According to PBE, Mg2SiGeO6 [R3] has a min. optical phonon freq. at Γ (imag. as negative) of 208.0 cm⁻¹, a relative permittivity εr (electronic contribution, averaged over directions) of 3.584, a mean long-wavelength refractive index of 1.893 and an extraordinary minus ordinary refractive index of 0.031.
At the WC level, rutile vanadium dioxide (spins alternating (001) planes) shows a net spin moment of 0.00 μB/atom.
At the LAK level, Ti2W5 [Fmmm] (remark: doubtful: it includes the strain energy of another functional's geometry) shows an E_f of 0.03 eV atom⁻¹.
According to PET-OMAD-S (machine-learned potential), GeSb2Se2Te2 [Imm2] has a V/N of 28.6 Å3/atom.
At the MS2 level, Sr2ZrRuO6 [P4/mcc] shows a mean density of states in a window of roughly ±0.4 eV centred on EF of 0.184 states/eV per atom, a spin polarization near EF of -82.07 % and a largest atomic spin magnetic moment of 1.418 μ_B.
According to PBEsol, HfMn3Fe3Ge6 [P2] (-2% uniaxial strain along [100]) has a mean density of states in a window of roughly ±0.4 eV centred on EF of 0.671 states/eV per atom, a spin polarization near EF of -25.03 %, a largest atomic spin magnetic moment of 1.721 μ_B, an energy relative to the unstrained structure of 4.731 meV atom⁻¹ and a uniaxial tensile stress (negative in compression) of -5.932 GPa.
According to revPBE, Ti3Hf [P63/mmc] has a mean density of states in a window of roughly ±0.2 eV centred on EF of 1.063 states/eV per atom.
At the PBE+D3 level, Cd4SnGeSi2N8 [P1] (on the lattice of Zn4SnGeSi2N8) shows a directionally averaged hole effective mass (harmonic mean) of 1.409 m_e.
At the PBEsol level, BaCaMn2Bi4 [P4mm] (-2% biaxial strain in the (100) plane) (remark: not the ground state) shows a net spin moment of 0.95 μB/atom.
At the PBE level, Al3B2N3Sb2 [R3m] (at 4 GPa) shows a mass density of 4.778 g/cm3, a mean nearest-neighbor separation of 1.905 Å and a first-shell ⟨d⟩ at the N site of 1.827 Å.
According to CHGNet 0.3.0 (machine-learned potential), hexagonal tungsten disilicide [P6422] has a compression modulus of 135 GPa. Experimentally, WSi2 (I4/mmm) has a bulk modulus of 222 GPa.
According to PBEsol, Sc2InGaN4 [P3m1] (P3m1 order with 10% unlike pairs) (remark: doubtful: it includes the strain energy of another functional's geometry) has an E_rel (reference: P3m1 ordering, 40% unlike pairs) of -11.82 meV atom⁻¹.
According to PBE+D3(BJ), ordered InSe0.75S0.25 [P3m1] (+1.5% biaxial strain in the (0001) plane) (remark: doubtful: the gap is so narrow that the bands may be inverted) has a directionally averaged hole effective mass (harmonic mean) of 0.087 m_e.
At the LDA level, Mg7MnAs4 [P-42m] shows a mean density of states in a window of roughly ±0.4 eV centred on EF of 0.457 states/eV per atom, a spin polarization near EF of -21.04 % and a largest atomic spin magnetic moment of 3.804 μ_B.
At the PBE level, ZrNbO4 [P21/m] (remark: doubtful: it includes the strain energy of another functional's geometry) shows an E_f of -2.87 eV atom⁻¹.
According to MACE-MPA-0+D3(BJ) (machine-learned potential), Hf4S7Se [P3m1] has a VRH shear modulus G of 25.71 GPa, an isotropic Young's modulus in the Voigt–Reuss–Hill (VRH) scheme of 64.35 GPa, an elastic modulus C11 of 149.9 GPa, an elastic modulus C12 of 30.54 GPa, an elastic modulus C13 of 11.32 GPa and an elastic modulus C33 of 47.05 GPa.
According to LDA, BiIn3Se2Te4 [Cm] has a calculated energy gap of 0.00 eV.
According to r2SCAN, MoRuSi [F-43m] has a min. optical phonon freq. at Γ (imag. as negative) of 224.8 cm⁻¹.
According to LDA, BaSrTiSnO6 [Pmmm] (+2.4% biaxial strain in the (100) plane) has a V/N of 13.1 Å3/atom.
At the PET-OMat-S (machine-learned potential) level, ordered Sn0.5Ge0.25Si0.25 [Pmm2] (-1.5% biaxial strain in the (001) plane) shows an energy relative to the unstrained structure of 3.379 meV atom⁻¹ and a mean in-plane stress σ∥ (positive = tensile) of -1.190 GPa.
According to PBEsol, Li4CuF5 [I4/mmm] has a V/N of 9.2 Å3/atom.
At the PBEsol level, ScYN2 [P4/mmm] (remark: without LO-TO splitting) shows a highest Γ-point phonon frequency of 525 cm⁻¹.
According to r2SCAN, Ir2GeSi2 [I4/mmm] (+2.25% biaxial strain in the (001) plane) has a calculated energy gap of 0.00 eV.
At the PET-MAD-S 1.6 (machine-learned potential) level, D022 VAl3 [I4/mmm] (+3.6% biaxial strain in the (001) plane) shows an energy relative to the unstrained structure of 36.86 meV atom⁻¹ and a mean in-plane stress σ∥ (positive = tensile) of 10.62 GPa.
At the PBE level, BaSrHfTiO6 [F-43m] (on the lattice of BaSrHfZrO6) shows a mean nearest-neighbor separation of 2.238 Å and a mean distance d_avg of the 6 nearest atoms from the Ti site of 2.045 Å.
According to PBE, NiAs2O4 [P42/mbc] has a net spin moment of 0.29 μB/atom.
According to PBE, ordered Ga0.75Al0.25N [Pm] (-1.5% biaxial strain in the (001) plane) has a directionally averaged hole effective mass (harmonic mean) of 0.546 m_e, an energy relative to the unstrained structure of 6.280 meV atom⁻¹ and a mean in-plane stress σ∥ (positive = tensile) of -5.797 GPa.
According to BLYP, a sheet of Mg2FeO6 has a net spin moment of 0.00 μB/atom.
According to PET-MAD-S 1.6 (machine-learned potential), Sn7Si [Cm] (-0.75% biaxial strain in the (001) plane) has a V/N of 33.1 Å3/atom.
At the PW91 level, La2Ag4PbGa [R-3m] shows a calculated energy gap of 0.00 eV.
At the r2SCAN level, SnGe2O6 [C2] (-1.2% biaxial strain in the (001) plane) (remark: doubtful) shows a directionally averaged hole effective mass (harmonic mean) of 5.197 m_e.
At the PET-OMat-S (machine-learned potential) level, Ta2NbCN2 [Cm] shows an E_f of -0.89 eV atom⁻¹.